HfPt2Ga (P63/mmc), +1.5% biaxial strain in the (11-20) plane by SCAN+rVV10 → density of states N(E) averaged over approximately E$_{F}$ ± 0.2 eV 0.353 states/eV per atom, energy difference ΔE with respect to the unstrained lattice 7.854 meV per atom, mean in-plane stress σ$_{∥}$ (positive = tensile) 4.855 GPa